Compound  Space group  Functional  Volume [Å³ per atom]
Ag2LaCa4  P21/m  DFT-r2SCAN  33.0
PaO2HSe  P21/m  DFT-r2SCAN  13.6
Sr2CuUO6  C2/m  DFT-r2SCAN  14.1
GaScGe  Cmmm  DFT-r2SCAN  17.8